Calculated properties

r2SCAN run on TiSi2 (Cmcm), Rh migration by the interstitial mechanism, axes a < c < b finished: magnetic moment of Rh (at the transition state) = 0 μB, relaxation volume (at the transition state) = 24.8 Å³, shortest Rh-Si distance (at the transition state) = 2.25 Å, shortest Rh-Ti distance (at the transition state) = 2.68 Å